First-principles data

* amorphous form of HfOF<sub>2</sub>, reaction Hf* + F* + HBr(g) → HfBr* + HF(g) at a top Hf atom (originally bonded to 6 F), 1.39 nm² surface cell: RPBE//r²SCAN+rVV10 (remark: not checked against measurements; one site of one small amorphous model) ligand uptake energy (negative = exothermic) 0.33 eV
* ZnF<sub>2</sub>(110), reaction Zn* + NH3(g) → Zn(NH3)* at a top Zn atom (originally bonded to 5 F), 1.65 nm² surface cell: HSE06-D3(BJ)//r²SCAN+rVV10 (remark: not checked against measurements) ligand uptake energy (negative = exothermic) -1.52 eV
* amorphous HfO2 with 6.7 F per nm², reaction Hf(acac)3* + F* + Sn(acac)2(g) → Hf(acac)4* + SnF(acac)(g) at a top Hf atom (originally bonded to 5 F and 1 O), 1.19 nm² cell: r²SCAN+rVV10 (remark: not checked against measurements; a state may be metastable; crowded by its periodic images; one patch of a glass that a learned potential made; the surface is metastable, as it has a lower form) ligand uptake energy (negative = exothermic) 0.03 eV
* a-Al<sub>2</sub>O<sub>3</sub> surface, F surface density 7.2 nm⁻², reaction Al(C2H5)* + F* + Zn(C2H5)2(g) → Al(C2H5)2* + ZnF(C2H5)(g) at a top Al atom (originally bonded to 2 O and 2 F), 1.11 nm² surface cell: r²SCAN+rVV10 (remark: not checked against measurements; a state may be metastable; one patch of a glass that a learned potential made; the surface is metastable, as it has a lower form) ligand uptake energy (negative = exothermic) 1.18 eV